First-principles data

Formula & Symmetry & Theory & G_VRH [GPa] & VRH-averaged elastic modulus E [GPa] & C11 [GPa] & C12 [GPa] & C44 [GPa] \\
\hline
cubic Co₄HfAl₃ & Im3̄m & PET-OMat-S (machine-learned potential) & 65.87 & 174.5 & 210.2 & 143.9 & 104.0 \\